DFT results

amorphous SiO₂ bearing 4.1 silicon-bound CH₃ groups per square nanometer, surface O atom (bonded to 2 Si, and to Al of the adsorbate; 2.3 Å below the adsorbate-free surface's top heavy atom) beside intact adsorbed AlMe2(OiPr), coverage 0.69 per nm²
functional: r2SCAN on r2SCAN+rVV10 geometries
remark: one small patch, and a learned potential made the glass
net Bader charge of the oxygen atom in the ground state: -1.65 e
Bader charge of O with the core hole (hole charge included): -0.96 e

OH-terminated m-HfO₂(001) (7.6 bridging OH nm⁻²), surface O atom (bonded to 4 Hf; 2.8 Å below the surface's top heavy atom; one of 8 alike)
functional: r2SCAN on r2SCAN+rVV10 geometries
net Bader charge of the oxygen atom in the ground state: -1.34 e
Bader charge of O with the core hole (hole charge included): -0.82 e